Calculated properties

According to r²SCAN + T-matrix and Boltzmann transport, an Au interstitial defect in 3C-silicon carbide (charge +1, no free-carrier scattering, 1e20 defects/cm³) (remark: this method missed its lab check on dopants that give free carriers; the defect's scattering is probably a little low) has a mean phonon-defect scattering rate (2 THz) of 94 ns⁻¹, a mean phonon-defect scattering rate (3 THz) of 430 ns⁻¹, a mean phonon-defect scattering rate (4 THz) of 93 ns⁻¹, a mean phonon-defect scattering rate (6 THz) of 47 ns⁻¹, a mean phonon-defect scattering rate (8 THz) of 150 ns⁻¹ and a mean phonon-defect scattering rate (12 THz) of 210 ns⁻¹.
According to HSE06 (partly with r²SCAN force constants) + T-matrix and Boltzmann transport, Ni on Al's site in α-Al2O3 in R-3c (charge -1, 2 unpaired electrons, no free-carrier scattering, 1e20 defects/cm³) (remark: the same calculation in r2SCAN missed its lab check on dopants that give free carriers; the defect's scattering is probably a little low; leaves out scattering by the defect's spin or reorientation) has a mean phonon-defect scattering rate (2 THz) of 0.20 ns⁻¹, a mean phonon-defect scattering rate (3 THz) of 1.3 ns⁻¹, a mean phonon-defect scattering rate (4 THz) of 6.0 ns⁻¹, a mean phonon-defect scattering rate (6 THz) of 97 ns⁻¹, a mean phonon-defect scattering rate (8 THz) of 98 ns⁻¹ and a mean phonon-defect scattering rate (12 THz) of 93 ns⁻¹.
At the r²SCAN + T-matrix and Boltzmann transport level, Zr on Si's site in zinc-blende GeSi in F-43m (ordered model, neutral, Zr relaxed off the site, 1e20 defects/cm³) (remark: this method missed its lab check; the real, disordered material conducts heat much less well) shows a mean phonon-defect scattering rate (0.5 THz) of 0.055 ns⁻¹, a mean phonon-defect scattering rate (1 THz) of 1.1 ns⁻¹, a mean phonon-defect scattering rate (1.5 THz) of 8.9 ns⁻¹, a mean phonon-defect scattering rate (2 THz) of 140 ns⁻¹, a mean phonon-defect scattering rate (3 THz) of 140 ns⁻¹ and a mean phonon-defect scattering rate (4 THz) of 99 ns⁻¹.
According to PBEsol (partly with r²SCAN force constants) + T-matrix and Boltzmann transport, a F interstitial defect in beta-gallium oxide in C2/m, #12 (charge -1, no free-carrier scattering, 1e20 defects/cm³) (remark: the same calculation in r2SCAN missed its lab check on dopants that give free carriers; the defect's scattering is probably a little low; the longest shear waves are probably too slow) has a mean phonon-defect scattering rate (1 THz) of 0.30 ns⁻¹.
At the r²SCAN + T-matrix and Boltzmann transport level, Sc on Al's site in wurtzite AlN in P63mc (neutral, 1e20 defects/cm³) (remark: this method missed its lab check) shows a mean phonon-defect scattering rate (2 THz) of 0.37 ns⁻¹, a mean phonon-defect scattering rate (3 THz) of 2.6 ns⁻¹, a mean phonon-defect scattering rate (4 THz) of 15 ns⁻¹, a mean phonon-defect scattering rate (6 THz) of 160 ns⁻¹, a mean phonon-defect scattering rate (8 THz) of 68 ns⁻¹ and a mean phonon-defect scattering rate (12 THz) of 34 ns⁻¹.
At the r²SCAN + T-matrix and Boltzmann transport level, As on Zn's site in wurtzite ZnO in P63mc (charge +1, no free-carrier scattering, 1e20 defects/cm³) (remark: this method missed its lab check on dopants that give free carriers; the defect's scattering is probably a little low; the longest shear waves are probably too slow) shows a mean phonon-defect scattering rate (0.5 THz) of 0.25 ns⁻¹ and a mean phonon-defect scattering rate (1 THz) of 3.7 ns⁻¹.
According to HSE06 (partly with r²SCAN force constants) + T-matrix and Boltzmann transport, a substitutional W dopant in diamond (carbon) (charge +1, 1 unpaired electron, no free-carrier scattering, 1e20 defects/cm³) (remark: the same calculation in r2SCAN missed its lab check on dopants that give free carriers; leaves out scattering by the defect's spin or reorientation; rough, as its electronic state depends on the k-points; the force constants are rough) has a mean phonon-defect scattering rate (4 THz) of 1200 ns⁻¹, a mean phonon-defect scattering rate (6 THz) of 44 ns⁻¹, a mean phonon-defect scattering rate (8 THz) of 50 ns⁻¹, a mean phonon-defect scattering rate (12 THz) of 140 ns⁻¹, a mean phonon-defect scattering rate (16 THz) of 230 ns⁻¹ and a mean phonon-defect scattering rate (24 THz) of 140 ns⁻¹.
According to HSE06 (partly with r²SCAN force constants) + T-matrix and Boltzmann transport, Ge replacing In in indium gallium zinc oxide in R3m, #160 (ordered model, charge +1, no free-carrier scattering, 1e20 defects/cm³) (remark: the same calculation in r2SCAN missed its lab check on dopants that give free carriers; the defect's scattering is probably a little low; the real, disordered material conducts heat much less well) has a mean phonon-defect scattering rate (0.5 THz) of 0.0065 ns⁻¹, a mean phonon-defect scattering rate (1 THz) of 0.096 ns⁻¹, a mean phonon-defect scattering rate (1.5 THz) of 0.48 ns⁻¹, a mean phonon-defect scattering rate (2 THz) of 1.3 ns⁻¹, a mean phonon-defect scattering rate (3 THz) of 42 ns⁻¹ and a mean phonon-defect scattering rate (4 THz) of 53 ns⁻¹.
According to PBEsol (partly with r²SCAN force constants) + T-matrix and Boltzmann transport, a C interstitial defect in silicon-I (charge +1, 1 unpaired electron, no free-carrier scattering, 1e20 defects/cm³) (remark: the same calculation in r2SCAN missed its lab check on dopants that give free carriers; leaves out scattering by the defect's spin or reorientation; from a small supercell, whose images affect the defect strongly) has a mean phonon-defect scattering rate (1 THz) of 0.70 ns⁻¹, a mean phonon-defect scattering rate (1.5 THz) of 6.2 ns⁻¹, a mean phonon-defect scattering rate (2 THz) of 85 ns⁻¹, a mean phonon-defect scattering rate (3 THz) of 150 ns⁻¹, a mean phonon-defect scattering rate (4 THz) of 98 ns⁻¹ and a mean phonon-defect scattering rate (6 THz) of 96 ns⁻¹.
According to r²SCAN + T-matrix and Boltzmann transport, W on Hf's site in monoclinic HfO2 in P21/c (charge +2, no free-carrier scattering, 1e20 defects/cm³) (remark: this method missed its lab check on dopants that give free carriers; the defect's scattering is probably a little low; the change in the bonds probably reaches beyond the atoms calculated; the host's anharmonic force constants fit less well than usual) has a mean phonon-defect scattering rate (1.5 THz) of 0.90 ns⁻¹, a mean phonon-defect scattering rate (2 THz) of 3.6 ns⁻¹, a mean phonon-defect scattering rate (3 THz) of 23 ns⁻¹, a mean phonon-defect scattering rate (4 THz) of 38 ns⁻¹, a mean phonon-defect scattering rate (6 THz) of 55 ns⁻¹ and a mean phonon-defect scattering rate (8 THz) of 75 ns⁻¹.
According to r²SCAN + T-matrix and Boltzmann transport, C on Ga's site in zinc-blende GaAs in F-43m (charge +1, no free-carrier scattering, 1e20 defects/cm³) (remark: this method missed its lab check on dopants that give free carriers; the defect's scattering is probably a little low) has a mean phonon-defect scattering rate (0.5 THz) of 0.012 ns⁻¹, a mean phonon-defect scattering rate (1 THz) of 0.25 ns⁻¹, a mean phonon-defect scattering rate (1.5 THz) of 2.4 ns⁻¹, a mean phonon-defect scattering rate (2 THz) of 21 ns⁻¹, a mean phonon-defect scattering rate (3 THz) of 74 ns⁻¹ and a mean phonon-defect scattering rate (4 THz) of 40 ns⁻¹.
At the PBEsol (partly with r²SCAN force constants) + T-matrix and Boltzmann transport level, Mn replacing Mg in periclase (magnesium oxide) (charge +2, 3 unpaired electrons, no free-carrier scattering, 1e20 defects/cm³) (remark: the same calculation in r2SCAN missed its lab check on dopants that give free carriers; the defect's scattering is probably a little low; leaves out scattering by the defect's spin or reorientation) shows a mean phonon-defect scattering rate (2 THz) of 0.25 ns⁻¹, a mean phonon-defect scattering rate (3 THz) of 1.4 ns⁻¹, a mean phonon-defect scattering rate (4 THz) of 6.3 ns⁻¹, a mean phonon-defect scattering rate (6 THz) of 88 ns⁻¹, a mean phonon-defect scattering rate (8 THz) of 95 ns⁻¹ and a mean phonon-defect scattering rate (12 THz) of 150 ns⁻¹.